{"compound": "Hf3ZrS5Te3", "space_group": "P3m1", "system": "neutral S_i, 48-atom supercell, elemental reference states", "method": "r2SCAN+D3(BJ)-ATM", "remark": "doubtful: it includes the strain energy of another functional's geometry", "energy of formation [eV]": 1.20}
{"compound": "Sr2ZnSb2 (100)", "space_group": "Cmc21", "system": "6.9 Å thick film", "method": "DFT (PBEsol)", "calculated energy gap [eV]": 0.42}
{"compound": "BaPtAl2 (001)", "space_group": "Cmcm", "system": "3.7 Å thick film", "method": "HSE12s", "remark": "doubtful: it includes the strain energy of another functional's geometry", "surface energy σ [J/m^2]": 1.06}
{"compound": "Sc2Pt2In", "space_group": "P4/mbm", "system": "neutral v_Pt, supercell size: 30 atoms", "method": "DFT (PBEsol)", "DOS within ~0.4 eV of E_F [states/eV per atom]": 0.659}
{"compound": "CoNbGe2", "space_group": "P4/nmm", "system": "(100) surface, 7.4 Å film", "method": "HSE06 hybrid DFT", "remark": "doubtful: it includes the strain energy of another functional's geometry", "surface energy σ [J/m^2]": 2.00}
{"compound": "InAl5 (110)", "space_group": "P4/mmm", "system": "10.4 Å thick film", "method": "HSE06 hybrid DFT", "calculated energy gap [eV]": 0.00}
{"compound": "reidite (zirconium silicate)", "system": "Re_Zr, substitution level 1/8", "method": "r2SCAN meta-GGA", "a-axis lattice constant [Å]": 4.734, "cell parameter along the c axis [Å]": 10.45, "mean distance between the dopant and its 8 nearest neighbours [Å]": 2.169, "ΔV/V (per-atom volumes) [%]": -1.034}
{"compound": "Sr2Pt4CuAl3", "space_group": "P-4m2", "system": "Ga_Al (4-fold site), substitution level 1/12", "method": "DFT-LDA", "remark": "doubtful: it includes the strain energy of another functional's geometry", "substitutional energy [eV]": 0.26}
{"compound": "TiMo2RuN4", "space_group": "P-3m1", "method": "GAM", "DOS within ~0.2 eV of E_F [states/eV per atom]": 0.726}
{"compound": "SrNi2Si", "space_group": "Pmmn", "method": "DFT-LDA", "remark": "doubtful: it includes the strain energy of another functional's geometry", "ΔE_f [eV/atom]": -0.54}
{"compound": "SrPdTe", "space_group": "P-6m2", "system": "neutral Pd_Te (site 1 of 2), 36-atom supercell, elemental reference states", "method": "PET-MAD-S 1.6 (machine-learned potential)", "energy of formation [eV]": 3.04}
{"compound": "TiCo6Si6 (10-11)", "space_group": "P6/mmm", "system": "7.3 Å thick film", "method": "r2SCAN meta-GGA", "remark": "doubtful", "⟨d_NN⟩ [Å]": 2.306, "slab thickness d between the centres of the outermost atoms [Å]": 5.986, "shortest interatomic distance [Å]": 2.223}